Calculated properties

| Crystal | Symmetry | Theory | Remark | ΔEf [eV per atom] |
|---|---|---|---|---|
| KNaMoO₂F₄ | P4/nmm | HSE | - | -2.4 |
| ordered Sn₀.₁₂₅Si₀.₈₇₅C | Fmm2 | rSCAN | doubtful: it includes the strain energy of another functional's geometry | -0.2 |